DFT results

At the rev-vdW-DF2 level, ZrMo2O8 in P-3m1 shows a calculated widest DOS gap near the Fermi level EF of 3.117 eV and a calculated highest occupied to lowest unoccupied eigenvalue gap of 3.117 eV.
At the r²SCAN+D3(BJ)-ATM level, the point defect Li_Al in chalcopyrite copper aluminum diselenide (1 out of 8) (remark: doubtful: it includes the strain energy of another functional's geometry) shows a substitutional energy of 0.77 eV.